Computed values

DD-PBE0 on HSE06 geometries predicts that $\mathrm{Ti_{Mg}}$–$\mathrm{V_{Mg}}$ in rocksalt magnesium oxide (charge -2, spin 1, about C2v symmetry, nucleus: O with 6 Mg at 2.10 to 2.12 Å, 4.76 Å from the atom with the most spin, mean of 4 alike) has an isotropic ¹⁷O hyperfine coupling a of -0.27 MHz, an axial ¹⁷O hyperfine coupling b (A∥ = a + 2b) of -0.12 MHz, a quadrupole coupling eQVzz/h of ¹⁷O of 0.08 MHz and a net spin on the atom (in its Voronoi cell) of 0.000 electrons.

r2SCAN on HSE06 geometries predicts that a $\mathrm{La_{Hf}}$ center in orthorhombic HfO$_{2}$ (hafnium oxide) (space group No. 29) (charge +1, spin 1, about C1 symmetry, nucleus: O with 2 Hf at 2.02 to 2.13 Å, 1 O at 2.29 Å and 1 La at 2.49 Å, 2.29 Å from the atom with the most spin) (remark: a lower, rearranged state exists; the defect's images may have set the spin's place; the electron may be partly the host's own; in a test radical the isotropic part was over 25% off the all-electron value) has an isotropic ¹⁷O hyperfine coupling a of -30.4 MHz and an axial ¹⁷O hyperfine coupling b (A∥ = a + 2b) of -29.4 MHz.

DD-PBE0 on HSE06 geometries predicts that a $\mathrm{Mo_{Al}}$ center in alpha-alumina (charge +1, spin 1, about C1 symmetry, nucleus: O with 3 Al at 1.85 to 2.01 Å and 1 Mo at 1.99 Å, 1.99 Å from the atom with the most spin) has an isotropic ¹⁷O hyperfine coupling a of -0.75 MHz, an axial ¹⁷O hyperfine coupling b (A∥ = a + 2b) of 3.24 MHz, a quadrupole coupling eQVzz/h of ¹⁷O of 2.17 MHz and a net spin on the atom (in its Voronoi cell) of 0.091 electrons.

r2SCAN on HSE06 geometries gives a $\mathrm{Sn_{Zr}}$ center in monoclinic zirconia (space group No. 14) (charge -1, spin 1/2, about C1 symmetry, nucleus: O with 3 Zr at 2.13 to 2.23 Å and 1 Sn at 2.34 Å, 2.34 Å from the atom with the most spin) (remark: this charge is never the stable one; in a test radical the isotropic part was over 25% off the all-electron value) an isotropic ¹⁷O hyperfine coupling a of -48.8 MHz and an axial ¹⁷O hyperfine coupling b (A∥ = a + 2b) of -6.54 MHz.

PBEsol on HSE06 geometries predicts that $\mathrm{Ta_{Hf}}$–$\mathrm{Y_{Zr}}$ in HfZrO$_{4}$ (HZO) (space group No. 7) (polar orthorhombic phase, Hf and Zr in alternate (001) planes, charge -1, spin 1/2, about C1 symmetry, nucleus: O with 1 Ta at 2.14 Å, 2 Zr at 2.14 to 2.28 Å and 1 Hf at 2.22 Å, 2.14 Å from the atom with the most spin) has an isotropic ¹⁷O hyperfine coupling a of 1.62 MHz, an axial ¹⁷O hyperfine coupling b (A∥ = a + 2b) of -2.91 MHz, a quadrupole coupling eQVzz/h of ¹⁷O of 0.98 MHz and a net spin on the atom (in its Voronoi cell) of 0.036 electrons.

DD-PBE0 on HSE06 geometries predicts that $\mathrm{Al_{Si}}$–$\mathrm{F_{O}}$ in zircon-type hafnium silicate (charge -1, spin 1/2, about Cs symmetry, nucleus: O with 1 Si at 1.63 Å and 2 Hf at 2.11 to 2.25 Å, 4.35 Å from the atom with the most spin, mean of 2 alike) (remark: this charge is never the stable one) has an isotropic ¹⁷O hyperfine coupling a of -2.28 MHz, an axial ¹⁷O hyperfine coupling b (A∥ = a + 2b) of -0.16 MHz and a net spin on the atom (in its Voronoi cell) of 0.001 electrons.